At the r2SCAN level, monoclinic FeMn (Cm, monoclinic) shows a maximum sphere-projected spin moment of 3.37 Bohr magnetons.